First-principles data

crystal  symmetry  theory  result
La2MoO6  I-42m, #121  HSE06  net spin moment 0.0 μB/atom
Li3Tl2CuFe2Se6  P2, #3  r2SCAN  formation energy -0.7 eV atom⁻¹